Calculated properties

Mn2K3O8 (R-3m, #166) was studied in r2SCAN+U, where its cell volume per atom equals 15.4 A^3/atom.
NiK2O3 (Cmcm, #63) was studied in DFT (r2SCAN), where its cell volume per atom equals 17.6 A^3/atom.
NbOsBaO6 (P312, #149) was studied in r2SCAN+rVV10, where its cell volume per atom equals 15.3 A^3/atom.
AgTlS (Pnma, #62) was studied in DFT (r2SCAN), where its cell volume per atom equals 24.3 A^3/atom.
Within hybrid DFT (HSE06), AgBaSF (P4/nmm) is found to have a cell volume per atom of 21.2 A^3/atom.
Within DFT (r2SCAN), AlCu3 (I4/mmm, #139) is found to have a cell volume per atom of 12.1 A^3/atom.
Within r2SCAN+U, TiCrF6 (Imma, #74) is found to have a cell volume per atom of 17.3 A^3/atom.
C9N3Cl3 (C2, #5) was studied in r2SCAN+D4, where its cell volume per atom equals 18.6 A^3/atom.